{"formula": "the reaction SiN(C(CH3)(NCH3))(CH3)* → Me-amd* + Si* on Ru(10-15)", "case": "Me-amd: N,N'-dimethylacetamidinate", "xc": "r2SCAN+rVV10//rev-vdW-DF2", "remark": "not checked against measurements", "ΔEr (each adsorbed species calculated separately) [eV]": -0.53}